2H-CuInO2 in P63/mmc (+1.6% biaxial strain in the (11-20) plane) was studied in GGA-PBEsol, where its relative change in the (11-20) interplanar spacing equals -1.589 %.

Within GGA-PBE, WCr3N4 in P-6m2 ((11-20)-plane biaxial strain: -0.8%) (remark: doubtful) is found to have a relative change in the (11-20) interplanar spacing of 0.485 %.

Within GGA-PBE, wurtzite MgTe ((11-20)-plane biaxial strain: +2.4%) is found to have a relative change in the (11-20) interplanar spacing of -2.130 %.

Within r²SCAN, InGa3Al2As6 in P3m1 ((11-20)-plane biaxial strain: -0.5%) is found to have a relative change in the (11-20) interplanar spacing of 0.303 %.

GeSi2 in P3m1 (-0.8% biaxial strain in the (11-20) plane) was studied in GGA-PBEsol, where its relative change in the (11-20) interplanar spacing equals 0.412 %.

4H-SiC ((11-20)-plane biaxial strain: +0.8%) was studied in GGA-PBEsol, where its relative change in the (11-20) interplanar spacing equals -0.269 %.

ordered In0.2Ga0.4Al0.4N in R3m ((11-20)-plane biaxial strain: -2.4%) was studied in r²SCAN, where its relative change in the (11-20) interplanar spacing equals 1.593 %.

Within GGA-PBEsol, wurtzite CdSe in P63mc (-0.8% biaxial strain in the (11-20) plane) is found to have a relative change in the (11-20) interplanar spacing of 0.923 %.